First-principles data

Compound & Space group & System & Method & Remark & Result \\
\hline
Au$_{8}$Sb & - & (110)-oriented film, about 13 Å thick, with copper in place of the outermost gold & HISS & - & work function φ 4.13 eV \\
Hg3ZnSe2Te2 & Pm & As substituting for Te (next to 4 Hg), 1 in 8 & PBEsol & - & substitution energy 0.65 eV \\
GaLiPtZr & F$\bar{4}$3m, cubic & - & r2SCAN+rVV10 & doubtful & directionally averaged hole effective mass (harmonic mean) 0.720 mₑ \\
cubic perovskite CaCsH$_{3}$ & - & - & HSE06 & - & m$_{e}$* 0.44 mₑ \\
SnGe3 & I-42d & Sb substituting for Sn, 1 in 8 & MS-B86bl & doubtful: it includes the strain energy of another functional's geometry & substitution energy 0.51 eV \\
GaRh$_{7}$ & Fm$\bar{3}$m, cubic & Al$_{\mathrm{Ga}}$ defect, 1 out of 4 & HSE06 & - & substitution energy -0.85 eV \\
HfZrTa2Si2 & I4mm & - & HSE06 & - & DOS near E$_{F}$ (about ±0.2 eV) 0.353 states/eV per atom \\
HfTa3Si2 & Fmm2 & neutral C interstitial, 36-atom cell, from the pure elements & HSE06 & doubtful: it includes the strain energy of another functional's geometry & ΔE$_{f}$ 1.26 eV \\